Q: What does LAK give for YNi2Ge2 in I4/mmm, #139 (r2SCAN structure)?
A: The mean Fermi velocity vF is 5.44 ×10⁵ m/s.